Computed values

[DFT-r2SCAN] GeSi2C3 (space group P63mc), in the unit cell of SnSi2C3: computed energy gap = 2.07 eV